Ag₂MnPbS₄ (I4̄2m) by PBEsol → elastic modulus C44 9.88 GPa, largest single-site spin moment (m_max) 2.809 μ_B